Simulation summary

Q: What does PBEsol + Landauer transport give for interstitial F at the asymmetric 52.2° grain boundary (3 -4 0)/(2 -11 10) (Σ75) in bcc Mo (site ranked 2 of 129 from the most stable by a learned potential, 0.67 solute atoms per nm²) (remark: the same calculation in r2SCAN missed its lab check on pure metals' clean boundaries)?
A: The additional specific resistance due to the solute is 0.036 fΩ m², the specific resistance is 0.942 fΩ m², the mean electron reflection probability for incidence from the (3 -4 0) grain is 53.7 %, the mean electron reflection probability for incidence from the (2 -11 10) grain is 53.1 % and the conductance per area from the Landauer formula is 0.5666 ×10¹⁵ S/m².

Task: estimate the PBEsol + Landauer transport result for N at the asymmetric 31° grain boundary (-5 -3 4)/(-3 2 1) in θ-CuAl2 (lowest-energy solute arrangement identified, 3.63 per nm²) (remark: the same calculation in r2SCAN missed its lab check on pure metals' clean boundaries; the solute changed the boundary's structure).
Answer: additional specific resistance due to the solute 0.27 fΩ m², specific resistance 1.20 fΩ m², mean electron reflection probability for incidence from the (-5 -3 4) grain 54.8 %, mean electron reflection probability for incidence from the (-3 2 1) grain 53.3 % and conductance per area from the Landauer formula 0.4499 ×10¹⁵ S/m²

Task: estimate the r²SCAN + Landauer transport result for the Co-doped Σ13 (320)[001] symmetric tilt GB in fcc Cu (occupying Cu lattice sites, 4.34 solutes per nm²) (remark: this method missed its lab check on pure metals' clean boundaries; the solute hardly binds there; the solute's site lies off the boundary plane; the functionals differ widely on the added resistance; what a magnetic solute adds depends strongly on the functional; may not be converged).
Answer: additional specific resistance due to the solute 0.040 fΩ m², specific resistance 0.157 fΩ m², average reflection probability R 15.5 % and conductance per area from the Landauer formula 0.9845 ×10¹⁵ S/m²

Task: estimate the PBEsol + Landauer transport result for S substituting for Sc at the Σ3 (112)[1-10] symmetric tilt grain boundary in L12 Al3Sc (solute concentration per unit boundary area: 0.61 nm⁻²) (remark: the same calculation in r2SCAN missed its lab check on pure metals' clean boundaries; may not be converged).
Answer: additional specific resistance due to the solute 0.050 fΩ m², specific resistance 1.79 fΩ m², average reflection probability R 50.3 % and conductance per area from the Landauer formula 0.2809 ×10¹⁵ S/m²

Task: estimate the LAK + Landauer transport result for a (101) twin boundary containing interstitial B atoms in TiSi2 (Strukturbericht C54) (solute density 2.49 per nm², axis labels chosen so that a < b < c) (remark: the same calculation in r2SCAN missed its lab check on pure metals' clean boundaries; the solute hardly binds there; the solute's site lies off the boundary plane; may not be converged).
Answer: additional specific resistance due to the solute 0.65 fΩ m², specific resistance 1.62 fΩ m², average reflection probability R 51.1 % and conductance per area from the Landauer formula 0.3164 ×10¹⁵ S/m²

Q: What does r²SCAN + Landauer transport give for interstitial C at the asymmetric 64° grain boundary (8 -9 1 12)/(3 2 -5 -18) in hcp Ru (site ranked 101 of 106 from the most stable by a learned potential, 0.8 solute atoms per nm²) (remark: this method missed its lab check on pure metals' clean boundaries)?
A: The additional specific resistance due to the solute is 0.061 fΩ m², the specific resistance is 0.753 fΩ m², the mean electron reflection probability for incidence from the (8 -9 1 12) grain is 55.6 %, the mean electron reflection probability for incidence from the (3 2 -5 -18) grain is 57.4 % and the conductance per area from the Landauer formula is 0.7508 ×10¹⁵ S/m².

Q: What does r²SCAN + Landauer transport give for Cl substituting for Al at the Σ3 (112)[1-10] symmetric tilt grain boundary in CsCl-type NiAl (2.49 solute atoms per nm²) (remark: this method missed its lab check on pure metals' clean boundaries; may not be converged)?
A: The additional specific resistance due to the solute is 0.304 fΩ m², the specific resistance is 0.594 fΩ m², the average reflection probability R is 38.4 % and the conductance per area from the Landauer formula is 0.6457 ×10¹⁵ S/m².

Q: What does LAK + Landauer transport give for the silicon-containing Σ = 3 (112)[1-10] symmetrical tilt boundary in face-centred cubic Ir (occupying Ir lattice sites, 2.76 solutes per nm²) (remark: the same calculation in r2SCAN missed its lab check on pure metals' clean boundaries; may not be converged)?
A: The additional specific resistance due to the solute is 0.144 fΩ m², the specific resistance is 0.747 fΩ m², the average reflection probability R is 59.5 % and the conductance per area from the Landauer formula is 0.7969 ×10¹⁵ S/m².

Task: estimate the r²SCAN + Landauer transport result for Mo-for-Si substitution at the (110) twin boundary of MnP-structure NiSi (solute concentration per unit boundary area: 2.94 nm⁻²) (remark: this method missed its lab check on pure metals' clean boundaries; may not be converged).
Answer: additional specific resistance due to the solute 0.9 fΩ m², specific resistance 2.07 fΩ m², average reflection probability R 55.6 % and conductance per area from the Landauer formula 0.2686 ×10¹⁵ S/m²

Task: estimate the r²SCAN + Landauer transport result for Al_Ru substitution at the Σ3 (111)[1-10] STGB in CsCl-type RuAl (solute concentration per unit boundary area: 3.24 nm⁻²) (remark: this method missed its lab check on pure metals' clean boundaries; may not be converged).
Answer: additional specific resistance due to the solute 0.78 fΩ m², specific resistance 2.28 fΩ m², average reflection probability R 76.0 % and conductance per area from the Landauer formula 0.3331 ×10¹⁵ S/m²

Task: estimate the LAK + Landauer transport result for Cu segregated at the fcc Al Σ5 (210)[001] symmetric tilt GB (interstitial segregant, 1.12 atoms/nm² of boundary) (remark: the same calculation in r2SCAN missed its lab check on pure metals' clean boundaries; may not be converged).
Answer: additional specific resistance due to the solute -0.005 fΩ m², specific resistance 0.444 fΩ m², average reflection probability R 38.1 % and conductance per area from the Landauer formula 0.8569 ×10¹⁵ S/m²

Task: estimate the LAK + Landauer transport result for B substituting for Si at the Σ3 (112)[1-10] symmetric tilt grain boundary in fluorite CoSi2 (solute concentration per unit boundary area: 0.96 nm⁻²) (remark: the same calculation in r2SCAN missed its lab check on pure metals' clean boundaries; may not be converged).
Answer: additional specific resistance due to the solute 0.070 fΩ m², specific resistance 1.87 fΩ m², average reflection probability R 60.1 % and conductance per area from the Landauer formula 0.3211 ×10¹⁵ S/m²

Q: What does LAK + Landauer transport give for Ti segregated at the fcc Rh Σ5 (210)[001] symmetric tilt GB (occupying Rh lattice sites, 6.19 solutes per nm²) (remark: the same calculation in r2SCAN missed its lab check on pure metals' clean boundaries; may not be converged)?
A: The additional specific resistance due to the solute is 0.534 fΩ m², the specific resistance is 0.835 fΩ m², the average reflection probability R is 66.5 % and the conductance per area from the Landauer formula is 0.7957 ×10¹⁵ S/m².

Q: What does LAK + Landauer transport give for S substituting for Si at the (112)[1-10] symmetric tilt grain boundary in C11b MoSi2 (4.89 solute atoms per nm²) (remark: the same calculation in r2SCAN missed its lab check on pure metals' clean boundaries; may not be converged; sensitive to the cell, as the crystal has few channels)?
A: The additional specific resistance due to the solute is -2.3 fΩ m², the specific resistance is 14.1 fΩ m², the average reflection probability R is 62.1 % and the conductance per area from the Landauer formula is 0.04413 ×10¹⁵ S/m².

Q: What does PBEsol with spin–orbit coupling + Landauer transport give for Ni at the [1-10]-tilt Σ3 (111) symmetric grain boundary in bcc W (interstitial segregant, 2.87 atoms/nm² of boundary) (remark: the same calculation in r2SCAN missed its lab check on pure metals' clean boundaries; may not be converged)?
A: The additional specific resistance due to the solute is -0.31 fΩ m², the specific resistance is 1.13 fΩ m², the average reflection probability R is 47.3 % and the conductance per area from the Landauer formula is 0.4174 ×10¹⁵ S/m².